DFT results

| Crystal | Symmetry | expt. | Theory | Hull distance [meV/atom] | Cohesion energy [eV per atom] | Mass per unit volume [g/cc] | DFT+SOC formation energy [eV per atom] |
|---|---|---|---|---|---|---|---|
| Sn$_{2}$OF$_{2}$ | #12 | density 5.11 g/cm³ (single crystal, measured density) | r²SCAN+rVV10 | 15 | 4.35 | 5.37 | -2.028 |